Computed values

Task: estimate the r²SCAN+rVV10 result for Cs2W(O2)4 (space group P21/c).
Answer: total magnetic moment per atom 0.00 μB/atom

Task: estimate the r²SCAN+rVV10 result for LiGaSe2 (space group I-42d).
Answer: enthalpy of formation -1.04 eV/atom

Task: estimate the hybrid DFT (HSE06) result for spinel MnRh2O4.
Answer: calculated VBM–CBM gap 2.72 eV

Q: What does r²SCAN+rVV10 give for ZrNi3As2 (space group C2/m)?
A: The enthalpy of formation is -0.64 eV/atom.

Task: estimate the DFT (r2SCAN) result for La2OSeF2 (space group R-3m).
Answer: cell volume per atom 18.5 Å3/atom

Task: estimate the a search for surface states (r²SCAN) result for YAlN2 (space group Pna21) (remark: may differ on a face or cut of like energy).
Answer: semilocal-DFT surface bandgap 2.56 eV

Task: estimate the DFT (r2SCAN) result for Sc4AgZn3 (space group P4/mmm).
Answer: total magnetic moment per atom 0.00 μB/atom

Q: What does DFT (r2SCAN) give for CsSc3Te4 (space group P63/mmc)?
A: The K0 is 44 GPa.